Calculated properties

We ran TASK on V_O near the SiO2/relaxed Si0.25Ge0.75(001) interface (1.6 Å from interface 2 in a-SiO2, coordinated by 2 Si) (remark: one site in one model; shallow levels aren't counted) and found that its charge state stable throughout the band gap of Si0.25Ge0.75 is 0.00 e.